Calculated properties

At the r²SCAN level, L12 ScPt$_3$(100) (ScPt termination above 2 Pt and, on the other side, 2 Pt termination above ScPt) shows a mean E$_{surf}$ of 2.23 J/m2 and an isotropic part of the mean tensile surface stress of 2.0 N/m.

At the r²SCAN level, LiLa$_2$HO$_3$(101) (space group #71) (a half layer of LiO termination above O) shows a mean E$_{surf}$ of 0.93 J/m2 and an isotropic part of the mean tensile surface stress of 0.0 N/m.

At the r²SCAN level, CaAl$_4$(101) (space group #139) (Ca termination above Al and, on the other side, Al termination above Al and Al) shows a mean E$_{surf}$ of 0.92 J/m2 and an isotropic part of the mean tensile surface stress of 0.7 N/m.

According to r2SCAN+rVV10, the (110) surface of ZnInGaSe4 (space group I-4) (ending in half a plane of InSe2 over Se) has a mean E$_{surf}$ of 0.69 J/m2, a filled surface-state level above E$_v$ of 0.59 eV and an isotropic part of the mean tensile surface stress of 0.1 N/m.

At the r²SCAN level, weberite-type Y$_3$TaO$_7$(110) (space group #20) (O termination above 2 O and, on the other side, O termination above O, O and O) shows a mean E$_{surf}$ of 1.17 J/m2, a filled surface-state level above E$_v$ of 0.36 eV and an isotropic part of the mean tensile surface stress of 2.0 N/m.

At the r²SCAN level, the (10-11) surface of SrV6O11 (space group P63/mmc) (ending in half a plane of O over V and, on the other side, ending in half a plane of O over V and VO4) shows a mean E$_{surf}$ of 1.35 J/m2 and an isotropic part of the mean tensile surface stress of -0.2 N/m.

According to r²SCAN, Fe$_{14}$GaGe(110) (space group #65) (Fe$_3$Ge termination above 4 Fe and, on the other side, 4 Fe termination above Fe$_3$Ga) has a mean E$_{surf}$ of 2.27 J/m2 and an isotropic part of the mean tensile surface stress of 1.7 N/m.

According to r²SCAN, Mn$_2$CoGa(101) (space group #44) (Mn termination above Mn and Ga and, on the other side, Co termination above Ga) has a mean E$_{surf}$ of 1.93 J/m2 and an isotropic part of the mean tensile surface stress of 1.5 N/m.

According to r²SCAN, LaMg$_4$Cu(10$\bar{1}$0) (space group #189) (La termination above Mg and, on the other side, Cu termination above Mg) has a mean E$_{surf}$ of 0.95 J/m2 and an isotropic part of the mean tensile surface stress of 0.3 N/m.

At the r²SCAN level, SrGaAl(10$\bar{1}$0) (space group #187) (Sr termination above Ga and, on the other side, Al termination above Ga) shows a mean E$_{surf}$ of 1.13 J/m2 and an isotropic part of the mean tensile surface stress of 0.2 N/m.

According to r²SCAN, V$_6$SiSb(110) (space group #200) (SiSb termination above V and, on the other side, V termination above V and 2 V) has a mean E$_{surf}$ of 2.45 J/m2 and an isotropic part of the mean tensile surface stress of 3.3 N/m.

At the r²SCAN level, Sr$_4$Hf$_3$SnO$_{12}$(100) (space group #2) (2 O termination above O and Sr$_2$HfSn and, on the other side, 2 O termination above O and Sr$_2$Hf$_2$) shows a mean E$_{surf}$ of 1.45 J/m2, a filled surface-state level above E$_v$ of 0.44 eV, a bulk CBM minus lowest unoccupied surface-state energy of 1.38 eV and an isotropic part of the mean tensile surface stress of 1.3 N/m.

At the r²SCAN level, NiIr$_3$O$_6$(001) (space group #10) (2 O termination above NiIr and, on the other side, Ir$_2$O$_2$ termination above 2 O) shows a mean E$_{surf}$ of 1.72 J/m2 and an isotropic part of the mean tensile surface stress of 0.0 N/m.

At the r²SCAN level, Gd$_3$Co$_2$Ge$_4$(001) (space group #12) (Ge termination above Gd and, on the other side, Gd termination above Co) shows a mean E$_{surf}$ of 1.15 J/m2 and an isotropic part of the mean tensile surface stress of 1.7 N/m.

At the r²SCAN level, ordered Ge$_{0.25}$Si$_{0.75}$(101) (space group #115) (a half layer of Si termination above GeSi) shows a mean E$_{surf}$ of 1.52 J/m2, a bulk CBM minus lowest unoccupied surface-state energy of 0.34 eV and an isotropic part of the mean tensile surface stress of 0.8 N/m.

According to r²SCAN, the (110) surface of Ca5Au3 (space group I4/mcm) (ending in half a plane of Au over 2 Ca and, on the other side, ending in half a plane of Au over Ca4Au2) has a mean E$_{surf}$ of 0.77 J/m2 and an isotropic part of the mean tensile surface stress of 0.3 N/m.

According to r2SCAN+rVV10, SrAs$_3$(110) (space group #12) (As termination above As and, on the other side, Sr termination above As) has a mean E$_{surf}$ of 0.76 J/m2 and an isotropic part of the mean tensile surface stress of 0.7 N/m.

At the r²SCAN level, the (010) surface of NdMnB4 (space group Pbam) (ending in 2 B over Nd) shows a mean E$_{surf}$ of 2.37 J/m2 and an isotropic part of the mean tensile surface stress of 0.6 N/m.

At the r²SCAN level, the (101) surface of Pt5InP (space group P4/mmm) (ending in Pt over Pt and Pt and, on the other side, ending in Pt over Pt and InP) shows a mean E$_{surf}$ of 1.71 J/m2 and an isotropic part of the mean tensile surface stress of 1.0 N/m.

According to r²SCAN, MnIr$_5$Al$_4$(001) (space group #123) (a half layer of Al termination above Ir) has a mean E$_{surf}$ of 2.84 J/m2 and an isotropic part of the mean tensile surface stress of 3.4 N/m.

According to r²SCAN, CaBiO$_3$(11$\bar{2}$0) (space group #146) (2 O termination above O and, on the other side, O termination above O and O) has a mean E$_{surf}$ of 0.83 J/m2, a bulk CBM minus lowest unoccupied surface-state energy of 0.19 eV and an isotropic part of the mean tensile surface stress of 0.8 N/m.

According to r²SCAN, Y$_2$IrPtIn$_4$(100) (space group #38) (In termination above YIr and, on the other side, In termination above YPt) has a mean E$_{surf}$ of 1.25 J/m2 and an isotropic part of the mean tensile surface stress of 2.2 N/m.

At the r²SCAN level, Hf$_2$RhAl$_3$(10$\bar{1}$1) (space group #166) (Hf termination above Al and, on the other side, RhAl$_2$ termination above Hf) shows a mean E$_{surf}$ of 1.94 J/m2 and an isotropic part of the mean tensile surface stress of 1.8 N/m.

According to r²SCAN, LiYGa$_4$(10$\bar{1}$0) (space group #187) (2 Ga termination above 2 Ga and, on the other side, LiY termination above 2 Ga) has a mean E$_{surf}$ of 1.23 J/m2 and an isotropic part of the mean tensile surface stress of 0.2 N/m.